crystal  case  method  remark  result
methylated a-SiO2 (SiOCH model) with 2.8 Si-CH3 and 1.4 OH per nm²  reaction O-H* + PH2(tBu) → O-PH(tBu)* + H2 (PH2(tBu) = (tert-butyl)phosphine), in-plane cell area 1.45 nm²  r2SCAN+rVV10  one patch of a glass that a learned potential made; the slab may have a lower form  H-H separation at the saddle point (bond formed in the reaction) 0.99 Å; d_TS(P–O) of the bond formed in the reaction 2.07 Å; O–H separation at the saddle point for the bond that breaks 1.23 Å; P–H separation at the saddle point for the bond that breaks 1.77 Å; TS imaginary frequency (lower bound) 1407 cm^-1
bare amorphous InGaZnO4  surface In atom (bonded to 4 O, and to N of the adsorbate; 1.1 Å below the adsorbate-free surface's top heavy atom) beside intact adsorbed Zr(NMe2)4, coverage 0.86 per nm²  HSE06 ΔSCF on r2SCAN+rVV10 geometries  its lab check passed, but had no case like this; one small patch, and a learned potential made the glass; partly dissociated, with a bond stretched by over 18%  indium 3d5/2 core-electron binding energy shift (ΔCEBE) from the same level in the substrate -0.22 eV
Ru(0001) (clean surface)  tricarbonyl(1,3-cyclohexadiene)ruthenium adsorbed on a full inhibitor layer of butanal (bound by butanal → C4H7O* + ½ H2; 3.8 per nm²), less one molecule per cell,, in-plane cell area 1.57 nm²  transition-state theory on optB88-vdW//r2SCAN+rVV10  not checked against measurements; it binds more strongly between the inhibitors; the inhibitors move aside, over an unknown barrier; with estimated vibrations  log10 k_des (k_des in s⁻¹) for desorption of the intact molecule at 150 °C 10.1; log10 k_des (k_des in s⁻¹) for desorption of the intact molecule at 250 °C 12.2
substrate-free HfO2 film with a thickness of 8 cation layers, cut parallel to the (011) plane of the polar Pca21 crystal  polar direction c, 37 Å² surface cell with 1 F⁻ attached to the positive face and 1 O exchanged for F on the negative face  r2SCAN+rVV10  not checked against measurements  polar displacement at the film centre normalised to bulk, projected on the bulk polarisation direction 106 %; magnitude of the cation off-centring relative to the anions, parallel to the surface, at the centre of the film 0.213 Å; mid-film polar displacement δ_z (cations relative to anions, z toward the positive face) 0.218 Å
fluorinated α-phase Al2O3(0001) with 15.3 F per square nanometre  ligand transfer F* + Hacac → acac* + HF, which hands acac to a top Al atom (originally bonded to 3 O and 3 F), 1.37 nm² slab cell  HSE06-D3(BJ)//r2SCAN+rVV10  not checked against measurements  pre-reaction adsorption energy, negative for a bound state -0.51 eV; energy of the separated products relative to the separated reactants, in the most stable surface configuration found 1.41 eV
Si(110) surface with all other sites capped by H  band of the twist of SiH2 bonded to Cl and Ge (one mode per cell) at the reacting site before the step SiH2Cl* → SiH* + HCl(g) (at two bonded surface atoms (Ge-SiH2Cl and Ge-H)), 1.3 nm² per periodic cell  rev-vdW-DF2  -  vibrational frequency in the harmonic approximation 666 cm^-1